Within DFT-PBEsol, a neutral Rh vacancy in Ca2Rh (I4/mcm) (24-atom cell) is found to have a near-Fermi-level density of states (DOS, window half-width ≈ 0.4 eV) of 0.578 states/eV per atom. Within DFT-HSE06, the point defect Ge_Sb (next to 3 Pt) in Ba2PtCuSb2 (P-6m2, no. 187) (1 in 8) is found to have a near-Fermi-level density of states (DOS, window half-width ≈ 0.4 eV) of 0.280 states/eV per atom. Within DFT-r2SCAN, a neutral Ni vacancy in Pt4NiAu (P4/mmm) (24-atom cell) is found to have a near-Fermi-level density of states (DOS, window half-width ≈ 0.4 eV) of 0.953 states/eV per atom, a spin polarization near EF of -11.45 %, a total spin magnetic moment of the cell of 6.198 Bohr magnetons and a largest atomic spin magnetic moment of 1.089 Bohr magnetons. SbP3 (R3m, no. 160) was studied in BEEF-vdW, where its near-Fermi-level density of states (DOS, window half-width ≈ 0.4 eV) equals 0.198 states/eV per atom.